DFT results

An O atom (neighbours In at 2.10 Å (which has 6 O), In at 2.12 Å (4 O), In at 2.18 Å (6 O); 3.3 Å from the defect) at an O vacancy (charge +1; the missing O was bonded to 2 In and 2 Zn; nearest metals Zn at 1.9 Å, In at 2.0 Å, In at 2.1 Å, Zn at 2.3 Å and Zn at 3.1 Å) in indium zinc oxide (amorphous, 1 In per 1 Zn) was studied in DFT (r2SCAN) (remark: a learned potential made the glass; it may ionize in a larger cell; this form is never the stable one in HSE06), where its net s spin on the atom (in its PAW sphere) equals 0.004 electrons and its net p spin on the atom (in its PAW sphere) equals 0.049 electrons.
Within r2SCAN ΔSCF on r2SCAN+rVV10 geometries, a C atom (in CH3Zn; bonded to 3 H and Zn) of reacted ZnMe2 (split into CH3Zn (on Al and Ni) and CH3 (on Al and Ni)) on pristine NiAl(110) (adsorbate coverage of 1.08 per nm²) (remark: not checked against measurements; other products may be lower; the hole is probably overscreened in this small cell) is found to have a core-level C 1s binding-energy shift (relative to C bonded to 3 H and Zn in gaseous ZnMe2, after adding the adsorbate-free surface's work function) of -1.56 eV and a final-state (screening) part of the C 1s shift (relative to C bonded to 3 H and Zn in gaseous ZnMe2, after adding the adsorbate-free surface's work function) of -2.05 eV.
Within DD-PBE0 on HSE06 geometries, N on O's site in alpha-quartz GeO2 [P3121] (charge +1, spin 1, about C1 symmetry, nucleus: O with 2 Ge at 1.72 to 1.76 Å, 2.85 Å from the atom with the most spin) (remark: a lower, rearranged state exists) is found to have an isotropic ¹⁷O hyperfine coupling a of -1.91 MHz, an axial ¹⁷O hyperfine coupling b (A∥ = a + 2b) of -1.59 MHz, a quadrupole coupling eQVzz/h of ¹⁷O of -7.64 MHz and a net spin on the atom (in its Voronoi cell) of 0.014 electrons.
Within r2SCAN-D4//ωB97X-D3(BJ), the gas-phase dissociative electron attachment e⁻ + Si(NMe2)(OEt) → Si(OEt) + NMe2⁻ (remark: not checked against measurements) is found to have a thermochemical threshold energy at 0 K of 3.32 eV.
Within PBEsol on HSE06 geometries, the fluorine–hydrogen complex (F_O–H_i) in monoclinic ZrO2 (charge +1, spin 1/2, on the O site with 3 Zr at a mean 2.09 Å, about C1 symmetry, nucleus: Zr with 7 O at 2.08 to 2.25 Å, 3.25 Å from the atom with the most spin) (remark: hardly checked against measurements for such a metal; this charge is never the stable one; much of the isotropic part may be the PAW potential's error; the isotropic part is numerically unsure by about 3 MHz; the orbital term is left out, and may be large; the isotropic part lacks core polarization) is found to have an isotropic ⁹¹Zr hyperfine coupling a of 18.5 MHz.
Within r2SCAN+rVV10, the reaction Zr(NMe2)4 → C8H23N4Zr* + H* (by C-H scission; Zr(NMe2)4 = tetrakis(dimethylamido)zirconium) at a full inhibitor layer of acetic acid (bound by AcOH → C2H3O2* + ½ H2; 6.7 per nm²), less one molecule per cell, on bare Cu(111) (1.48 nm² cell) (remark: an unconfirmed saddle; the inhibitors move aside, over an unknown barrier) is found to have a reacting C-H distance at the transition state of 1.67 Å, a reacting H-Cu distance at the transition state of 2.83 Å and a reacting C-Cu distance at the transition state of 4.13 Å.
Within PBE0-D3(BJ)//ωB97X-D3(BJ), the precursor complex in the gas-phase ligand metathesis of Al(CH3)2Cl with SiH3N(CH3)2 yielding Al(N(CH3)2)(CH3)2 and SiH3Cl (singlet spin state) (remark: not checked against measurements) is found to have an enthalpy at 298 K relative to the separated reactants of -109.0 kJ/mol.
a bilayer of MoSSe (Se-Mo-S from the bottom) on MoSSe (S-Mo-Se from the bottom) in AbA BcB stacking (sites lettered from the bottom, anions in capitals) was studied in rev-vdW-DF2 (remark: not checked against measurements), where its valence band maximum relative to the vacuum above equals -6.094 eV and its conduction band minimum relative to the vacuum above equals -4.806 eV.
Within LAK on r2SCAN geometries, an O atom (bonded to 2 In and 2 Zn; 3.01 Å from the defect) at an O vacancy holding one H (charge +1; as H on metal; the missing O was bonded to 2 In and 2 Zn; nearest metals Zn at 1.8 Å, In at 2.2 Å, In at 2.4 Å, Zn at 2.6 Å and Zn at 3.0 Å) in indium zinc oxide (amorphous, 1 In per 3 Zn) (remark: such values missed their lab check; a learned potential made the glass; the sign means little, as η is near 1) is found to have a quadrupole coupling C_Q of ¹⁷O of -1.41 MHz.
An O atom (bonded to 1 In, 1 Ga and 1 Zn; 3.67 Å from the defect) at an O vacancy (charge 0; the missing O was bonded to 1 In, 1 Ga and 1 Zn; nearest metals Ga at 1.7 Å, In at 1.8 Å, Zn at 2.5 Å, Zn at 3.3 Å and Zn at 3.5 Å) in amorphous In-Ga-Zn oxide (In:Ga:Zn = 1:3:6) was studied in DFT (r2SCAN) (remark: such values missed their lab check; a learned potential made the glass), where its quadrupole coupling C_Q of ¹⁷O equals 5.04 MHz and its field-gradient asymmetry η equals 0.40.
an isolated slab with 6 metal-atom layers built from bulk ferroelectric Pca21 HfO2 in the (001) orientation (polar axis c, each side gains 2 HCl for every 26 Å² cell, face names follow the film's polarization when cut) was studied in one-shot HSE06 on r2SCAN+rVV10 orbitals and geometries (remark: not checked against measurements; the film left that phase as it relaxed, and what it became depends on the search), where its excess energy per surface area (mean of both faces, relative to the crystal and free HCl at 0 K) equals -0.042 J/m² and its energy relative to the bulk monoclinic (P21/c) phase and free HCl at 0 K equals 60.4 meV per cation.
Within scalar-relativistic r2SCAN, an isolated pair of neutral Al and Co atoms (lowest electronic state found) is found to have a highest occupied orbital energy (0.45 Å apart) of -4.69 eV, a highest occupied orbital energy (0.5 Å apart) of -4.31 eV, a highest occupied orbital energy (0.6 Å apart) of -4.05 eV, a highest occupied orbital energy (0.7 Å apart) of -4.30 eV, a highest occupied orbital energy (0.8 Å apart) of -3.90 eV and a highest occupied orbital energy (0.9 Å apart) of -3.55 eV.